Computed values

* monoclinic hafnium oxide (space group P2_1/c, monoclinic), complex formed by silicon replacing hafnium and fluorine in an interstitial position: PBE0 (remark: the host may rearrange around Si_Hf–F_i(0); Si_Hf–F_i can rearrange into a lower defect; the host may rearrange around F_i(0); F_i can rearrange into a lower defect) E_bind (Si_Hf^0 + F_i^0 ⇌ (Si_Hf–F_i)^0, positive = bound) 0.90 eV
* orthorhombic ZnSnAsP (space group I2_12_12_1, orthorhombic), manganese replacing tin: r2SCAN with HSE06 band edges (remark: further charges may be stable) acceptor level (0/-1) above E_v 0.25 eV, acceptor level (0/-1) below E_c 0.89 eV, double acceptor level (-1/-2) above E_v 0.62 eV, double acceptor level (-1/-2) below E_c 0.52 eV
* YOF (yttrium oxyfluoride), lithium interstitial migration, rhombohedral, singly positive: RPA+ on r2SCAN's orbitals (remark: The lowest form's or the saddle's largest moves, in the smaller cell and then in HSE06, add up to over 0.8 Å, so HSE06's value is less sure; this method missed its lab check) E_m in the (0 0 1) plane 2.01 eV
* tetragonal NpCu4Al8(110) slab (space group I4/mmm, tetragonal), top layer half a layer of Cu, then 2 Al: DFT-r2SCAN mean of the two principal surface stresses (tension positive) 1.4 N/m
* rhombohedral Cu2Cr3GeS8(01-12) slab (space group R-3m, rhombohedral), top layer half a layer of Cu, then Cr2S4 and, on the other side, top layer half a layer of Cu, then CrGeS4: DFT-r2SCAN mean surface energy γ 0.69 J m-2, mean tensile surface stress averaged over in-plane directions 0.5 N/m
* monoclinic NaCrP2Se6 (space group C2, monoclinic): r2SCAN+rVV10 minimum P–P interatomic distance 2.20 Å, first-neighbor distance r(P–Se) 2.21 Å, first-neighbor distance r(Cr–Se) 2.56 Å, first-neighbor distance r(Na–Se) 2.91 Å
* La(Cu0.75Pd0.25)2Si2 (space group I4/mmm, tetragonal), random substitutional alloy: DFT-r2SCAN average Cu–Si nearest-neighbor distance 2.44 Å, average Pd–Si nearest-neighbor distance 2.47 Å
* monoclinic Zn3SeS2 (space group Cc, monoclinic), nickel replacing zinc, lattice site 4a (0.02 0.41 0.01), growth environment most favourable for its incorporation: r2SCAN with HSE06 band edges formation energy (E_F = E_g/2) 0.41 eV
* rhombohedral Sc3C(0001) slab (space group R-3m, rhombohedral), top layer half a layer of C, then Sc: DFT-r2SCAN work function 3.9 eV
* V0.25Lu0.75B2 (space group P6/mmm, hexagonal), random substitutional alloy: DFT-r2SCAN formation energy -0.7 eV per atom
* rhombohedral ZnInGaO4 (indium gallium zinc oxide) (space group R3m, rhombohedral), vanadium replacing zinc: r2SCAN with HSE06 band edges (remark: further charges may be stable) unpaired electron count at charge +3 0.00, unpaired electron count at charge +2 1, unpaired electron count at charge +1 2
* Ta2NbS6 (space group C2/m): r2SCAN+rVV10 vertical distance between the top and bottom atoms of a layer 3.14 Å, center-to-center distance between adjacent layers in the bulk 6.08 Å, distance of closest approach between atoms of different layers 3.49 Å